Computed values

compound & symmetry & system & theory & result \\
\hline
Li2PbO3 & C2/c & holes & r2SCAN + SOC & highest power factor over relaxation time (300 K) 40 ×10¹⁰ W/(m K² s); highest power factor over relaxation time (600 K) 50 ×10¹⁰ W/(m K² s) \\
CaScO(AsO4) & C2/c & holes & HSE06 + SOC & highest power factor over relaxation time (300 K) 31 ×10¹⁰ W/(m K² s); highest power factor over relaxation time (600 K) 47 ×10¹⁰ W/(m K² s); highest power factor over relaxation time (900 K) 50 ×10¹⁰ W/(m K² s) \\